First-principles data

hybrid DFT (HSE06) run on ordered MnSe0.5S0.5 (space group No. 59) finished: theoretical band gap = 2.1 eV
r2SCAN+rVV10 run on K2ZnSb4 (space group No. 122) finished: V/N = 33 Å3/atom
DFT-PBEsol run on BiPaO4 (space group I41/amd) finished: V/N = 13 Å3/atom
DFT (r2SCAN) run on HgCdSe2 (space group P3m1) finished: magnetization M = 0.0 Bohr magnetons per atom
DFT (r2SCAN) run on BaGa4As4O13 (space group I-4) finished: theoretical lowest direct bandgap = 4.24 eV
DFT (r2SCAN) run on Zr2SeS2 (space group No. 12) finished: flat-surface solar absorptance = 53 %, daylight transmittance at a film thickness of 200 nm = 0.0 %
r2SCAN, of the electrons alone, at long wavelengths run on VRuAs (space group F-43m) finished: index of refraction = 5.044, optical birefringence = 0.000
r2SCAN+rVV10 run on Tl2BrCl (space group R-3m) finished: V/N = 34 Å3/atom